Computed values

Compound, Symmetry, Case, Method, Remark, Result
monoclinic HfO2, P21/c, "Y on Hf's site, charge -1", r²SCAN, -, "3-atom average of the O net atomic charge (Bader) at 2.2 Å from the defect center -1.33 e; mean net Bader charge of 3 oxygen atoms located 2.3 Å from the center of the defect (algebraically lower of 2 site types there) -1.36 e; net Bader charge of one oxygen atom located 2.3 Å from the center of the defect, for the higher-valued of 2 kinds of site there -1.30 e; q_Bader(Hf) for one atom 3.3 Å from the defect center 2.64 e; 4-atom average of the Hf net atomic charge (Bader) at 3.4 Å from the defect center 2.65 e; 2-atom average of the Hf net atomic charge (Bader) at 3.5 Å from the defect center 2.65 e"
α-cristobalite SiO2(101) surface with 4.9 single silanol groups per nm², -, "surface O atom (bonded to H and Si, and to Hf of the adsorbate; level with the adsorbate-free surface's top heavy atom) beside the adsorbed product of the step O-HfCl3* + iPrOH → O-HfCl2(OiPr)* + HCl (earlier: HfCl4 binds at O-H and loses Cl as HCl), coverage 0.61 per nm²", r²SCAN on r²SCAN+rVV10 geometries, the product may have lower forms, "net Bader charge of the oxygen atom in the ground state -1.49 e; final-state Bader charge of O, including the core-hole charge -0.91 e"
rutile SnO2, -, "substitutional rhenium impurity at the tin site, charge +3, atom: O with 1 Re at 1.88 Å and 2 Sn at 2.23 Å, 1.9 Å from the defect", r²SCAN, -, net Bader charge on O in the ground state -1.08 e; shift in the QTAIM atomic charge of O from its value in the defect-free crystal 0.21 e
"TiN(111) slab capped by a complete O plane in place of the next N plane, with one O–H bond per three capping O atoms", -, "surface O atom (bonded to 3 Ti; accepting an H bond from N; 0.1 Å below the adsorbate-free surface's top heavy atom) beside reacted SiMe2(NMe2)2 (turned into C6H19N2Si (with H from the slab, with no bond to the surface)), coverage 1.08 per nm²", r²SCAN on r²SCAN+rVV10 geometries, an idealized termination; other products may be lower, net Bader charge of the oxygen atom in the ground state -1.28 e
HfZrO4, Pc, "C on O's site next to a vacancy of O, polar orthorhombic phase, Hf and Zr in alternate (001) planes, charge 0, on the O site with 2 Zr at 2.03 to 2.16 Å and 1 Hf at 2.13 Å and the O site with 2 Zr at 2.04 to 2.16 Å and 1 Hf at 2.13 Å, atom: O with 2 Hf at 2.09 to 2.15 Å and 1 Zr at 2.10 Å, 2.6 Å from the defect", r²SCAN, -, net Bader charge on O in the ground state -1.34 e; shift in the QTAIM atomic charge of O from its value in the defect-free crystal -0.02 e
hydroxylated α-Al2O3(0001) (15.3 bridging OH/nm²), -, "O atom (bonded to Mo; accepting an H bond from O) of intact adsorbed MoOCl4, coverage 0.73 per nm²", r²SCAN on r²SCAN+rVV10 geometries, "a bond of the surface opens; less sure, as electrons probably drifted into a level that the hole pulls down", "final-state Bader charge of O, including the core-hole charge -0.53 e; Bader electron gain ΔN of the adsorbate in response to core ionization (overestimates the transferred charge) 0.38"
monoclinic ZrO2, P21/c, "Al on Zr's site next to a vacancy of O, charge -1, on the O site with 4 Zr at 2.15 to 2.27 Å", r²SCAN, the vacancy's electrons may be shared out unevenly, "q_Bader(O) for one atom 1.9 Å from the defect center -1.47 e; q_Bader(O) for one atom 2.0 Å from the defect center -1.47 e; 2-atom average of the O net atomic charge (Bader) at 2.2 Å from the defect center -1.40 e; Zr QTAIM charge (single atom, 2.7 Å from the defect centre, lower-valued of 2 site types there) 2.12 e; net Bader charge of one zirconium atom located 2.7 Å from the center of the defect, for the higher-valued of 2 kinds of site there 2.37 e; O QTAIM charge (single atom, 3.0 Å from the defect centre, lower-valued of 2 site types there) -1.43 e"
an extra O atom in amorphous Ta4N, -, "in one cell, at the highest saddle of the easiest endless path, with nearby atoms Ta 1.99, Ta 2.00, Ta 2.09 Å away", r²SCAN, a learned potential made the glass, Bader charge Q_B of oxygen -1.30 e; est. partial vol. of O 9.1 Å^3; max. host atom displacement (Ta moves most) 0.59 Å
hydroxylated (111)-oriented MgO slab with 13.1 bridged OH groups per nm², -, "O atom (bonded to O of the surface; accepting 2 H bonds from O) of adsorbed atomic O, coverage 1.09 per nm²", r²SCAN on r²SCAN+rVV10 geometries, "at best metastable, as a reacted form is lower; less sure, as electrons probably drifted into a level that the hole pulls down", "final-state Bader charge of O, including the core-hole charge -0.25 e; Bader electron gain ΔN of the adsorbate in response to core ionization (overestimates the transferred charge) 0.65"
bare non-crystalline InGaZnO4, -, "surface O atom (bonded to Ga and In, and to Zn of the adsorbate; 0.1 Å below the adsorbate-free surface's top heavy atom) beside intact adsorbed ZnCl2, coverage 0.86 per nm²", r²SCAN on r²SCAN+rVV10 geometries, "one small patch, and a learned potential made the glass", "net Bader charge of the oxygen atom in the ground state -1.23 e; final-state Bader charge of O, including the core-hole charge -0.76 e"
hydroxylated anatase TiO2(001) surface (4.7 terminal OH/nm²), -, "surface O atom (bonded to H and Ti, and to Ti of the adsorbate; 0.5 Å above the adsorbate-free surface's top heavy atom) beside the adsorbed product of the step O-TiCl3* + H2O → O-TiCl2(OH)* + HCl (earlier: TiCl4 binds at O-H and loses Cl as HCl), coverage 0.78 per nm²", r²SCAN on r²SCAN+rVV10 geometries, the real surface's full reconstruction is left out; the product may have lower forms, "net Bader charge of the oxygen atom in the ground state -1.28 e; final-state Bader charge of O, including the core-hole charge -0.80 e"
wurtzite (B4) ZnO with a bare (10-10) surface, -, "surface O atom (bonded to 3 Zn, and to Hf of the adsorbate; 0.1 Å below the adsorbate-free surface's top heavy atom) beside the adsorbed product of the step HfCl3* → HfCl2* + Cl* (earlier: HfCl4 dissociates at its bond to Cl), coverage 0.75 per nm²", r²SCAN on r²SCAN+rVV10 geometries, the product may have lower forms, "net Bader charge of the oxygen atom in the ground state -1.27 e; final-state Bader charge of O, including the core-hole charge -0.79 e"
bixbyite In2O3, Ia-3, "Ni on In's site, charge +1, on the In site with 6 O at 2.18 Å", r²SCAN, -, 6-atom average of the O net atomic charge (Bader) at 1.9 Å from the defect center -1.13 e; 6-atom average of the In net atomic charge (Bader) at 3.3 Å from the defect center 1.93 e; 3-atom average of the In net atomic charge (Bader) at 3.8 Å from the defect center 1.93 e; 2-atom average of the O net atomic charge (Bader) at 4.1 Å from the defect center -1.28 e
rhombohedral perovskite LaAlO3, -, "Sn_Al center, charge +1, atom: O with 1 Al at 1.87 Å, 1 Sn at 2.00 Å and 4 La at 2.51 to 3.02 Å, 2.0 Å from the defect", r²SCAN, -, net Bader charge on O in the ground state -1.46 e; shift in the QTAIM atomic charge of O from its value in the defect-free crystal 0.09 e
"Ir(111), with a quarter layer of O in fcc hollows (2×2)", -, "surface O atom (bonded to Ir, and to C and Si of the adsorbate; 1.1 Å above the adsorbate-free surface's top heavy atom) beside reacted SiMe3(NMe2) (split into C4H12NSi (on Ir and O) and CH3 (on O)), coverage 0.98 per nm²", r²SCAN on r²SCAN+rVV10 geometries, other products may be lower, "net Bader charge of the oxygen atom in the ground state -1.34 e; final-state Bader charge of O, including the core-hole charge -0.81 e"
TaC, Fm-3m, "O trapped at a vacancy of Ta, O next to 5 Ta, host C displaced off the lattice sites", r²SCAN, -, QTAIM atomic charge q(O) -1.37 e; QTAIM atomic basin volume of O 11.3 Å^3